Computed values

Within r2SCAN+rVV10//rev-vdW-DF2, Cl atom transfer from adsorbed SiH₂Cl to the Si-terminated CoSi₂(111) surface, leaving SiH₂* (remark: not checked against measurements) is found to have a reaction energy (each species adsorbed separately) of -0.18 eV.
the surface step CNC(CH₃)NC* + O* → CNC(CH₂)NC* + OH* on the (0001) face of ruthenium was studied in rev-vdW-DF2 (remark: not checked against measurements), where its reaction energy (each species adsorbed separately) equals 0.78 eV.
Within HSE06-D3(BJ)//r2SCAN+rVV10, the etch step Cl2(g) → 2 Cl (each on 1 Ni) (Cl2 breaking its Cl-Cl bond) on bare NiO(100) surface (1.38 nm² slab cell) (remark: not checked against measurements; no Hubbard U) is found to have a reaction energy (from the separated reactants to the product) of -0.30 eV.
Within RPBE//r2SCAN+rVV10, the etch step *NbF4 + *F → NbF5(g) (the Nb is an adatom, and takes F from the terrace) on Nb(110) with 0.8×10¹⁴ cm⁻² F adsorbed on the terrace (1.23 nm² slab cell) (remark: not checked against measurements; its electronic state is in doubt) is found to have a reaction energy (to the adsorbed product in its lowest form found) of 0.80 eV.
Within rev-vdW-DF2//r2SCAN+rVV10, the reaction SiMe3Cl → SiMe3* + Cl* (SiMe3Cl = chlorotrimethylsilane) on bare W(110) (1.13 nm² cell) (remark: not checked against measurements) is found to have a reaction energy (from the separated reactants to the adsorbed products, with the surface annealed) of -2.15 eV.
Within HSE06-D3(BJ)//r2SCAN+rVV10, the reaction O-H* + HfCl4 → O-HfCl3* + HCl at a full inhibitor layer of butanethiol (bound by BuSH + OH* → C4H9S* + H2O; 2.7 per nm²) on amorphous TiO2 with 4.1 OH per nm² (1.46 nm² cell) (remark: not checked against measurements; one patch of a glass that a learned potential made) is found to have a reaction energy (from the separated reactants to the adsorbed products) of -1.28 eV and a reaction energy (from the separated reactants to the separated products) of -0.74 eV.
Within HSE06-D3(BJ)//r2SCAN+rVV10, the reaction O-H* + Ru(EtCp)(dmpd) → O-Ru(EtCp)* + Hdmpd (Ru(EtCp)(dmpd) = (2,4-dimethylpentadienyl)(ethylcyclopentadienyl)ruthenium) at a full inhibitor layer of butylphosphonic acid (bound by BuPO3H2 + OH* → PC4H10O3* + H2O; 0.7 per nm²) on methylated amorphous SiO2 (a model of SiOCH), with 2.8 Si-CH3 and 1.4 OH per nm² (1.45 nm² cell) (remark: not checked against measurements; one patch of a glass that a learned potential made; the slab may have a lower form) is found to have a reaction energy (from the separated reactants to the adsorbed products) of 0.48 eV and a reaction energy (from the separated reactants to the separated products) of 1.59 eV.
Within HSE06-D3(BJ)//r2SCAN+rVV10, the reaction RuCpEt(CO)2 → Ru(C5H5)Et(CO)* + CO (RuCpEt(CO)2 = dicarbonyl(cyclopentadienyl)(ethyl)ruthenium) on Cu₂O(100) with a bridging OH density of 5.6 nm⁻², as a model of the native oxide on Cu (in-plane cell area 1.43 nm²) (remark: not checked against measurements) is found to have a reaction energy (from the separated reactants to the adsorbed products) of 0.32 eV, a reaction energy (from the separated reactants to the separated products) of 0.68 eV and a desorption energy of the gaseous product of 0.36 eV.
The reaction AlHMe2 → AlMe2* + H* (AlHMe2 = hydridodimethylaluminium) on bare TiN(100) surface (in-plane cell area 1.16 nm²) was studied in RPBE//r2SCAN+rVV10 (remark: not checked against measurements; a structure isn't fully relaxed), where its reaction energy (from the separated reactants to the adsorbed products) equals 0.31 eV.
Ir(acac)3(ad) → Ir(CH₃C(O)CC(CH₃)O)(acac)2(ad) + H(ad) at the iridium (111) surface (acac: acetylacetonate) was studied in rev-vdW-DF2 (remark: this method puts whole depositions too far uphill), where its reaction energy (each species adsorbed separately) equals -0.91 eV.
the reaction cyclo[CCH2CH2CHCHCHCH2CH]* → cyclo[CCH2CHCHCHCHCH2CH]* + H* on Al-terminated θ-CuAl2(001) was studied in r2SCAN+rVV10//rev-vdW-DF2 (remark: not checked against measurements), where its reaction energy (each species adsorbed separately) equals 0.64 eV.
The etch step (*Ge)SiCl3 → *GeCl + SiCl2(g) (SiCl2 leaving; once the site has reacted with 2 Cl2; Ge in place of two of the site's Si neighbours) on Si(100)-(2×1), with one Cl on each dimer atom (1.18 nm² cell) was studied in ωB97M-V//r2SCAN+rVV10 (remark: r2SCAN+rVV10 missed its lab check on desorption; includes the strain of a crowded layer), where its reaction energy (to the separated products) equals 1.24 eV and its desorption energy of the gaseous product equals 0.15 eV.
Within rev-vdW-DF2, the dissociation of BN(C(CH₃)(NCH₃))(CH₃)* into Me-amd* and B* on the Ni(111) surface (Me-amd: N,N'-dimethylacetamidinate) (remark: not checked against measurements) is found to have a reaction energy (each species adsorbed separately) of 1.29 eV.
Within r2SCAN+rVV10//rev-vdW-DF2, the elementary step HCO* → CH* + O* on O-covered Rh(111) with 7.9 preadsorbed O atoms per nm² (slab cell with a surface area of 1.01 nm²) (remark: not checked against measurements; the layer rearranges into a higher form than its reference, and a lower one may exist; the search may have missed a lower arrangement of the layer; the slab's lower magnetic state isn't used) is found to have a reaction energy (each species adsorbed separately) of 0.43 eV.
Within rev-vdW-DF2//r2SCAN+rVV10, the reaction Mo(NMe2)4 → C8H23MoN4* + H* (by C-H scission; Mo(NMe2)4 = tetrakis(dimethylamido)molybdenum) at a full inhibitor layer of acetylacetone (enol) (bound by Hacac → C5H7O2* + ½ H2; 3.3 per nm²) on bare Mo(110) surface (in-plane cell area 1.54 nm²) (remark: not checked against measurements; a product has no bond to the surface, and might desorb) is found to have a reaction energy (from the separated reactants to the adsorbed products) of 0.31 eV.
Within r2SCAN+rVV10//rev-vdW-DF2, the reaction Al(C2H5)Cl* → Al(C2H5)* + Cl* on Al-terminated Al3Ti(110) (remark: this method puts whole depositions too far uphill) is found to have a reaction energy (each species adsorbed separately) of 0.27 eV.
the decomposition of chemisorbed or physisorbed CNH₂ to surface-bound CNH and H on Ni/Si-terminated NiSi(111) was studied in optB88-vdW//rev-vdW-DF2 (remark: not checked against measurements), where its reaction energy (each species adsorbed separately) equals -0.30 eV.
Within rev-vdW-DF2 on r2SCAN+rVV10 geometries, the reaction Si-H + NH3 → Si-NH2 + H2 of one molecule with one Si-H bond in amorphous SiC:H dielectric whose H atomic fraction is 42% (represented by Si₄₀C₄₄H₆₀) (single site chosen for low product energy, bond length: 1.5 Å, attacked Si coordination: 1 H + 3 C, leaving H coordination: 1 Si) (remark: the same calculation in r2SCAN+rVV10 missed its lab check on reaction energies; the glass is a bond-switching model) is found to have a reaction energy (from the free gas and the empty glass, with the by-product removed to the gas, negative if favourable) of -0.33 eV.
the reaction SiN(CH3)2* → N(CH3)2* + Si* on Si/Ti-terminated C54-TiSi2(131) (axes a < b < c) was studied in r2SCAN+rVV10//rev-vdW-DF2 (remark: not checked against measurements), where its reaction energy (each species adsorbed separately) equals 0.14 eV.
Within rev-vdW-DF2, the elementary step CF₂O* + * → CF₂* + O* on Cu(111) (remark: not checked against measurements) is found to have a reaction energy (each species adsorbed separately) of 1.28 eV.
the MoO₂NBr(a) + H(a) → MoO₂N(a) + HBr(a) step on a β-Mo₂N(001) slab with both Mo and N in the terminating layer was studied in rev-vdW-DF2 (remark: this method puts whole depositions too far uphill), where its reaction energy (each species adsorbed separately) equals 1.83 eV.
Within rev-vdW-DF2, cyclo[CH₂CH₂CH₂CHCH]* → cyclo[CH₂CH₂CHCHCH]* + H* on Si-terminated PtSi(011) (b < a < c) (remark: not checked against measurements) is found to have a reaction energy (each species adsorbed separately) of -0.07 eV.
The reaction [C6H5S]* + MoO2Cl2 → Cl* + [C6H5S]MoO2Cl at a full inhibitor layer of benzenethiol (bound by PhSH + OH* → C6H5S* + H2O; 2.7 per nm²), less one molecule per cell, on a-Al₂O₃ slab with 7.2 surface OH per nm² (in-plane cell area 1.11 nm²) was studied in HSE06-D3(BJ)//r2SCAN+rVV10 (remark: not checked against measurements; one patch of a glass that a learned potential made; the slab has a lower form), where its reaction energy (from the separated reactants to the adsorbed products) equals -1.15 eV and its reaction energy (from the separated reactants to the separated products) equals -0.12 eV.
the reaction CH3C(CH2)N* → CH2C(CH2)N* + H* on Si-terminated TaSi2(10-12) was studied in RPBE//rev-vdW-DF2 (remark: not checked against measurements; the surface itself rearranges), where its reaction energy (each species adsorbed separately) equals 0.30 eV.
Within PBE0-D3(BJ) on r2SCAN+rVV10 geometries, the reaction Si-O + H2O → Si-OH + H-O of one molecule with one Si-O bond in OSG (SiCOH) with one methyl group per Si atom (modeled as Si₂₂C₂₂O₃₃H₆₆) (attack on Si bonded to 3 O and 1 C, cleaving one 1.62 Å bond to O that bridges 2 Si at 152°, site chosen for low TS energy) (remark: the same calculation in r2SCAN+rVV10 missed its lab check on reaction energies; the glass is a bond-switching model) is found to have a reaction energy (from the free gas and the empty glass, negative if favourable) of 0.06 eV.
The reaction H* + H* → H2(g) (recombinative desorption) at two bonded surface atoms (Ga-H and As-H) on otherwise clean (110)-oriented Al₀.₅Ga₀.₅As surface (in-plane supercell area 1.36 nm²) was studied in rev-vdW-DF2//r2SCAN+rVV10 (remark: not checked against measurements; one random arrangement of the alloy), where its reaction energy (to the separated products) equals -0.01 eV, its reaction energy (to the adsorbed products, before desorption) equals -0.06 eV and its desorption energy of the gaseous product equals 0.05 eV.
The reaction Si-O + HF → Si-F + H-O of one molecule with one Si-O bond in non-crystalline Al₂SiO₅ (mean from a sample of 3 typical bonds) was studied in rev-vdW-DF2 on r2SCAN+rVV10 geometries (remark: the same calculation in r2SCAN+rVV10 missed its lab check on reaction energies; a learned potential made the glass; the search is unsure in glasses with a metal; at some sites it includes a lasting rearrangement of the glass), where its reaction energy (from the free gas and the empty glass, negative if favourable) equals 0.13 eV.
the Al(CH₃)F₂* → AlF₂* + CH₃* reaction on aluminum-terminated γ-TiAl(110) was studied in r2SCAN+rVV10//rev-vdW-DF2 (remark: this method puts whole depositions too far uphill; the slab's lower magnetic state isn't used), where its reaction energy (each species adsorbed separately) equals 0.69 eV.
the reaction cyclo[CH(Si)CHCHCHCH]* → (Cp)* + Si* on Si-terminated tetragonal MoSi2(112) was studied in optB88-vdW//rev-vdW-DF2 (remark: not checked against measurements; the surface itself rearranges), where its reaction energy (each species adsorbed separately) equals -0.11 eV.
Within optB88-vdW//r2SCAN+rVV10, the reaction Si-H* + BCl3 → Si-Cl* + BHCl2 on Si₀.₅Ge₀.₅(100)-(2×1) slab with one H adsorbed on each atom of the surface dimers (in-plane cell area 1.22 nm²) (remark: not checked against measurements; one random arrangement of the alloy) is found to have a reaction energy (from the separated reactants to the adsorbed products) of -0.49 eV, a reaction energy (from the separated reactants to the separated products) of -0.28 eV and a desorption energy of the gaseous product of 0.21 eV.
Within RPBE//rev-vdW-DF2, the reaction CH3C(CH2)NH2* → CH3C(CH2)NH* + H* on Si-terminated NiSi2(111) (remark: not checked against measurements) is found to have a reaction energy (each species adsorbed separately) of -0.25 eV.
Within rev-vdW-DF2, Si₃H₈_ads + F_ads → SiH₃SiH₂SiH₂_ads + HF_ads over MnP-type RhSi(011) with Si termination (cell axes b < a < c) (remark: not checked against measurements) is found to have a reaction energy (each species adsorbed separately) of 0.40 eV.